Calculated properties

With PET-MAD-S 1.6 (machine-learned potential), we obtain for In₂AlAs₃ (space group P3m1) (-1% uniaxial strain along [1-100]) a V/N of 26 Å3/atom.
Calculations on WPt₃ (space group I4/mmm) with PET-OMat-S (machine-learned potential) (remark: without LO-TO splitting) yield a top zone-centre optical mode of 169 cm^-1.
Calculations on CdSc₄Te₇ (space group P-3m1) with r²SCAN yield a computed VBM–CBM gap of 0.5 eV.
Calculations on potassium iodide (KI) (space group Fm-3m) with GW (G0W0@PBE) yield a computed VBM–CBM gap of 6.3 eV. As measured, it has a band gap of 6.2 eV (B1 (NaCl-type)).